IrMn₆N₂Ni [P4/mmm, No. 123], at 2.5 GPa by DFT-LDA => lattice constant a 3.648 Å, lattice constant c 7.286 Å, density 10.42 g/cm³, mean distance to the nearest neighbour 1.968 Å, shortest distance from Ni to its first shell of neighbours 2.579 Å, longest distance from Ni to its first shell of neighbours 2.582 Å
TiSi2O6 [C2], -1.6% biaxial strain in the (001) plane by DFT (PBEsol) => lattice constant a 9.256 Å, lattice constant b 4.865 Å, lattice constant c 5.677 Å, density 2.599 g/cm³, mean distance to the nearest neighbour 1.654 Å, shortest distance from Ti to its first shell of neighbours 1.805 Å
CoNiRuSi₆ [P3m1, No. 156] by DFT (PBE) => lattice constant a 3.839 Å, lattice constant c 9.693 Å, density 5.198 g/cm³, mean distance to the nearest neighbour 2.333 Å, shortest distance from Ru to its first shell of neighbours 2.404 Å, longest distance from Ru to its first shell of neighbours 2.526 Å
Rh [Fm-3m], at 5 GPa by DFT (PBEsol) => lattice constant a 3.759 Å, density 12.87 g/cm³, mean distance to the nearest neighbour 2.658 Å, shortest distance from Rh to its first shell of neighbours 2.658 Å, longest distance from Rh to its first shell of neighbours 2.658 Å, change in volume -1.608 %; vs lab value: Rh (Fm-3m) at ambient pressure: density 12.45 g/cm³ (300 K); Rh (fcc, Fm-3m) at ambient pressure: a = 3.82 Å
chalcopyrite AgInS₂ [I4̄2d, No. 122], +2% biaxial strain in the (110) plane by DFT (PBEsol) => lattice constant a 5.798 Å, lattice constant c 11.55 Å, density 4.909 g/cm³, mean distance to the nearest neighbour 2.496 Å, shortest distance from S to its first shell of neighbours 2.486 Å, longest distance from S to its first shell of neighbours 2.529 Å; vs lab value: unstrained AgInS2 (chalcopyrite, I-42d): a = 5.828, c = 11.19 Å (298 K, low-temperature form), density 5 g/cm³ (X-ray)
AuNi [P4/mmm, No. 123], spins alternating (001) planes by DFT (PBE) (remark: doubtful) => lattice constant a 3.062 Å, lattice constant c 3.059 Å
Ni₄PdPt₃Si₈ [Pm, No. 6], at 20 GPa by DFT (PBEsol) => lattice constant a 7.639 Å, lattice constant b 3.370 Å, lattice constant c 7.640 Å, density 9.746 g/cm³, mean distance to the nearest neighbour 2.277 Å, shortest distance from Si to its first shell of neighbours 2.205 Å
ordered Cd₀.₅Zn₀.₅S [P3m1, No. 156], +2% uniaxial strain along [0001] by DFT (PBEsol) => lattice constant a 3.914 Å, lattice constant c 6.662 Å, density 4.546 g/cm³, mean distance to the nearest neighbour 2.383 Å, shortest distance from Cd to its first shell of neighbours 2.494 Å, longest distance from Cd to its first shell of neighbours 2.531 Å